First-principles data

## an N vacancy near the interface of SiO2 on the polar faces of Al0.25Ga0.75N, 3.9 Å into the Al0.25Ga0.75N from interface 1, the metal face, (0001), of Al0.25Ga0.75N against SiO2, at a site bonded to 2 Al + 2 Ga
TASK results
remark: one site in one model; one charge is only metastable; includes a wider rearrangement of the stack; the same calculation in HSE06 missed its lab check
ε(+2/+1) − E$_{VBM}$, Al$_{0.25}$Ga$_{0.75}$N: -0.02 eV

## N on O's site near the interface of Al2O3 on Al0.25Ga0.75N(0001), 2.9 Å into the amorphous Al2O3 from interface 2, the N face, (000-1), of Al0.25Ga0.75N against Al2O3, at a site bonded to 3 Al
TASK results
remark: one site in one model; one charge is only metastable; its depth differs with its charge; the same calculation in HSE06 missed its lab check
ε(+1/0) − E$_{VBM}$, Al$_{0.25}$Ga$_{0.75}$N: -0.46 eV

## O atom taking the place of an N dangling-bond atom backed by two Si and one Ga, near the interface of Si$_3$N$_4$ deposited on polar-face Al$_{0.25}$Ga$_{0.75}$N, 1.4 Å inside a-Si$_3$N$_4$, from interface 1, the metal face (0001) of Al$_{0.25}$Ga$_{0.75}$N against Si$_3$N$_4$
HISS results
remark: one site in one model; a metastable level in HSE06; its depth differs with its charge; the same calculation in HSE06 missed its lab check
ε(-1/-2) − E$_{VBM}$, Al$_{0.25}$Ga$_{0.75}$N: 4.07 eV